## NiRbCl3 (P6_3/mmc), substitutional Cr impurity at the Ni site, sublattice concentration 1/6
DFT (PBEsol) results
length of lattice vector a: 6.889 angstrom
c-axis length: 5.785 angstrom
average distance from the impurity site to the 6 nearest atoms: 2.329 angstrom
relative change in mean atomic volume: -0.296 %

## Sn4GeSeTe4 (R3m), (11-20) slab, 8.7 Å thick layer
HSE06 hybrid DFT results
valence band maximum below the vacuum level: 4.92 eV

## HfVO4 (Cmmm), In substituting for Hf, 1 in 4
DFT (PBE) results
DOS within ~0.4 eV of E_F: 0.303 states/eV per atom
spin polarization near E_F: 96.31 %
total spin moment m_s of the cell: 2.999 μB
maximum local spin moment: 0.931 μB

## Al2PSb (R3m), (11-20) slab, 4.1 Å thick layer
PET-MAD-S 1.6 (machine-learned potential) results
specific surface energy: 0.55 J m⁻²